Simulation summary

compound; system; theory; remark; net Ru growth per cycle (400 °C) [atoms/nm²]
thermal ALD of Ru on Ru(0001) using RuCp2/HI/H2 cycles; doses: 10 Pa for 2 s then 100 Pa for 10 s then 100 Pa for 10 s, with 5 s purges; a mean-field microkinetic model on optB88-vdW//rev-vdW-DF2 (worse than guessing on published processes); "this model missed its lab check; the model has no sink for the precursor's carbon, so any that stays limits growth; self-limited growth, with solid C favoured"; 0.23